Simulation summary

La2Co9Al (Cmmm) was studied in r2SCAN, where its density of states at the Fermi level equals 0.78 per eV per atom.
CoIr (Cm) was studied in r2SCAN, where its cell volume per atom equals 12.8 Å^3/atom.
MnNi6Al5 (Cmmm, orthorhombic) was studied in r2SCAN (remark: metallic, and in good metals electrons carry most of the heat), where its Pugh ratio (K/G) equals 2.28, its longitudinal speed of sound equals 6.56 km/s, its S-wave velocity VS equals 3.45 km/s, its average acoustic velocity equals 3.86 km/s, its ΘD equals 504 K and its κ_min equals 1.4 W/m-K.
CsAgCdF6 (Imma, orthorhombic) was studied in r2SCAN+SOC, where its valence-band spin-splitting energy equals 0.00 meV, its k-linear spin-splitting coefficient of the valence band equals 0.00 eV Å, its energy separation of the spin-split conduction bands equals 0.00 meV and its spin-splitting coefficient α for conduction electrons equals 0.00 eV Å.